Calculated properties

Calculations on the MoO(OH)I$_2$ + H → MoOI$_2$ + H$_2$O reaction with all species adsorbed on Mo(111) with harmonic transition-state theory on rev-vdW-DF2 (remark: this method missed its lab check on barriers; a bond is so stretched that an adsorbate may be little more than its pieces; the barrier may be far too high, as the path may not begin at the reactant's lowest pose; probably too high; only an estimate, as no saddle converged) yield a log10 of the reverse rate constant in s⁻¹ at 300 °C, per site at unit coverages of 2.5.